GGA-PBEsol gives bismuth trifluoride (BiF3) [P63/mmc] (remark: doubtful) a hole effective mass (harmonic mean over directions) of 1.934 m₀. GLLB-SC gives Zn2SnGeN4 [Pmn21] a hole effective mass (harmonic mean over directions) of 0.487 m₀. r²SCAN predicts that Mg4Zn2S3Te3 [P3m1] (at 3 GPa) has a hole effective mass (harmonic mean over directions) of 0.351 m₀. r²SCAN predicts that Ba3Ti2O7 [Imm2] (remark: doubtful) has a hole effective mass (harmonic mean over directions) of 6.163 m₀. r²SCAN predicts that NaAlS2 [R-3m] (remark: doubtful) has a hole effective mass (harmonic mean over directions) of 0.795 m₀. r2SCAN+D4 predicts that CB4Cl6O [R3m] (under an applied pressure of 1.5 GPa) (remark: doubtful) has a hole effective mass (harmonic mean over directions) of 5.675 m₀. LDA+U gives NaLaTl2I6 [R3] a hole effective mass (harmonic mean over directions) of 1.448 m₀. GGA-PBEsol gives AgAlSiTe4 [I-4] (+2.4% uniaxial strain along [001], other dimensions held) a hole effective mass (harmonic mean over directions) of 0.252 m₀, a strain-induced change in total energy of 2.611 meV/atom and a uniaxial stress (tension positive) of 1.181 GPa. mTASK gives Cd5MgS3Te3 [Cm] a hole effective mass (harmonic mean over directions) of 0.501 m₀. DFT-LDA predicts that MgAg2SiTe4 [I-42m] has a hole effective mass (harmonic mean over directions) of 0.197 m₀. r2SCAN+D3(BJ) gives C22H18O2 [P-1] (under an applied pressure of 2 GPa) (remark: doubtful) a hole effective mass (harmonic mean over directions) of 3.343 m₀. MS2 gives ScAg3As2O8 [C2/m] (under biaxial strain of +0.8% in the (100) plane) (remark: doubtful) a hole effective mass (harmonic mean over directions) of 3.793 m₀. r²SCAN predicts that ScGa2YN4 [Pmm2] has a hole effective mass (harmonic mean over directions) of 2.128 m₀ and a median optical transition energy E_med of 6.051 eV. r²SCAN predicts that Sr2NbN3 [C2/c] (+2% (001) biaxial strain, out-of-plane dimension fixed) (remark: doubtful) has a hole effective mass (harmonic mean over directions) of 2.904 m₀. r2SCAN+D3(BJ) predicts that C2I4O2Pt2 [C2/c] (-2.25% (001) biaxial strain, out-of-plane dimension fixed) (remark: doubtful) has a hole effective mass (harmonic mean over directions) of 2.046 m₀. r2SCAN+D3(BJ) predicts that C6H6IP [P21/m] (-0.8% uniaxial strain parallel to [010]) (remark: doubtful) has a hole effective mass (harmonic mean over directions) of 2.959 m₀. rVV10 gives C8H6BrN3O2 [P-1] a hole effective mass (harmonic mean over directions) of 2.308 m₀. PBEsol+D3 predicts that C8H12P4 [P-1] (remark: doubtful) has a hole effective mass (harmonic mean over directions) of 1.424 m₀. GGA-PBEsol predicts that Li6TaBiO8 [Fmm2] (-2% uniaxial strain parallel to [010]) (remark: doubtful) has a hole effective mass (harmonic mean over directions) of 2.496 m₀. GGA-PBEsol gives InGa2Al3P6 [R3] a hole effective mass (harmonic mean over directions) of 0.313 m₀, an isotropic shear modulus μ (Hill approximation) of 44.11 GPa, a modulus of elasticity (Hill average) of 112.3 GPa, an elastic modulus C11 of 147.6 GPa and an elastic modulus C12 of 57.11 GPa. LDA+U gives Cs5CuO2Te [P4/mmm] (remark: doubtful) a hole effective mass (harmonic mean over directions) of 1.796 m₀. mTASK predicts that Sb4S2Se3Te [Pm] has a hole effective mass (harmonic mean over directions) of 0.315 m₀ and a median optical transition energy E_med of 2.913 eV. rMS-RPBEl predicts that Sc3AlGaN5 [Imm2] has a hole effective mass (harmonic mean over directions) of 0.423 m₀. GGA-PBEsol predicts that Ba4ZrSn2RuO12 [R-3m] has a hole effective mass (harmonic mean over directions) of 3.340 m₀ and a largest atomic spin magnetic moment of 1.371 μB.